Compound  Case  Method  Remark  Result
the reaction Mo(cyclo[CCHCHCHCHCH])(CO)3* → Mo(CO)3* + cyclo[CCHCHCHCHCH]* on Mo(110)  -  optB88-vdW//rev-vdW-DF2  this method puts whole depositions too far uphill  surface reaction energy ΔE, each adsorbate in its own cell -0.28 eV
reaction cyclo[C(C(C)2)CHCHC(CH2)CHCH]* → cyclo[C(CC)CHCHC(CH2)CHCH]* + C* on Ru(0001)  -  optB88-vdW//rev-vdW-DF2  not checked against measurements  surface reaction energy ΔE, each adsorbate in its own cell 0.02 eV
a-SiO2 (4.1 OH/nm²)  reaction O-H* + HfCp(NMe2)3 → O-Hf(C5H5)(NMe2)2* + HNMe2 (HfCp(NMe2)3 = (cyclopentadienyl)tris(dimethylamido)hafnium) at a full inhibitor layer of 2,2,6,6-tetramethyl-3,5-heptanedione (enol) (bound by Hthd + OH* → C11H19O2* + H2O; 1.4 per nm²), less one molecule per cell,, 1.45 nm² supercell  HSE06-D3(BJ)//r²SCAN+rVV10  not checked against measurements; one patch of a glass that a learned potential made; the slab has a lower form  final-state energy with products adsorbed, relative to reactants at infinite separation -1.80 eV; reaction energy from the separated reactants to the separated products -1.68 eV